DFT results

With harmonic transition-state theory on rev-vdW-DF2, we obtain for the reaction Ru(EtCp)(dmpd)* + O* → Ru(CH3C(CH)CHC(CH2)CH3)(EtCp)* + OH* on Ru(10-15) (dmpd: 2,4-dimethylpentadienyl) (remark: this method missed its lab check on barriers; a lower minimum lies just before the saddle) a log10 of the forward rate constant in s⁻¹ at 200 °C, per site at unit coverages of 12.7, a log10 of the forward rate constant in s⁻¹ at 300 °C, per site at unit coverages of 12.7 and a log10 of the forward rate constant in s⁻¹ at 400 °C, per site at unit coverages of 12.7.